Computed values

| Compound | Symmetry | Case | Method | out-of-plane strain ε⊥ for the (0001) orientation [%] |
|---|---|---|---|---|
| Föppl-structure LiO | - | +0.8% biaxial strain parallel to (0001) | r2SCAN | -0.071 |
| InGaAl3N5 | No. 160 | +1.5% biaxial strain parallel to (0001) | r2SCAN | -0.611 |
| W3MoSe8 | No. 187 | -2.4% biaxial strain parallel to (0001) | r2SCAN+rVV10 | 1.140 |
| HfW2O8 | No. 164 | -0.8% biaxial strain parallel to (0001) | HSE06+D3 | 1.494 |
| In5AlP4As2 | P3m1 | +0.8% biaxial strain in the (0001) plane | HSE06 | -0.406 |
| HfV2Rh9 | P-3m1 | +0.8% biaxial strain in the (0001) plane | r2SCAN | -0.422 |
| Zr3SeTe5 | No. 156 | +1.6% biaxial strain parallel to (0001) | r2SCAN+D3(BJ) | -0.798 |
| PbBrI | R-3m | -2% biaxial strain in the (0001) plane | HSE06+D3 | 2.137 |
| GeSi3 | No. 148 | -0.5% biaxial strain parallel to (0001) | r2SCAN | 0.236 |
| TaSe2 | P-6m2 | -1% biaxial strain in the (0001) plane | r2SCAN+D3(BJ) | 0.292 |
| Bi4Sb2S3 | No. 164 | +0.75% biaxial strain parallel to (0001) | HSE06+D3 | -0.772 |
| In2AlP2As | No. 156 | -1.5% biaxial strain parallel to (0001) | r2SCAN | 0.838 |
| Ba3HfZrTiO9 | No. 156 | +2% biaxial strain parallel to (0001) | HSE06 | -1.222 |
| Mg3Cd3Se2Te4 | No. 156 | +0.5% biaxial strain parallel to (0001) | r2SCAN | -0.408 |
| NaCaLuH6 | No. 174 | -1.5% biaxial strain parallel to (0001) | r2SCAN | 0.503 |
| ZnAlAsS | No. 160 | -3.6% biaxial strain parallel to (0001) | r2SCAN | 1.984 |
| Nb2W3Mo4 | No. 164 | +0.5% biaxial strain parallel to (0001) | r2SCAN | -0.481 |
| SnGeSi | No. 164 | +3% biaxial strain parallel to (0001) | r2SCAN | -1.112 |
| h-BN | - | +2.4% biaxial strain parallel to (0001) | r2SCAN+rVV10 | -0.105 |
| Mg2EuAs2 | P-3m1 | -0.5% biaxial strain in the (0001) plane | PBEsol | 0.332 |
| AlSiS | No. 166 | +1.5% biaxial strain parallel to (0001) | r2SCAN+D3(BJ) | -1.025 |
| Ta2CN | No. 156 | -2% biaxial strain parallel to (0001) | r2SCAN | 1.786 |
| LaBr2 | No. 160 | -1.2% biaxial strain parallel to (0001) | r2SCAN+D3(BJ) | 0.849 |
| Y3As2Bi | No. 164 | -0.8% biaxial strain parallel to (0001) | r2SCAN | 0.634 |